DFT results

GaMn in P213, no. 198 by r²SCAN -> theoretical density 7.143 g/cm³, average nearest-neighbor distance 2.581 Å, unit cell dimension a 4.876 Å, mean bond length between the Ga site and its 13 nearest neighbours 2.798 Å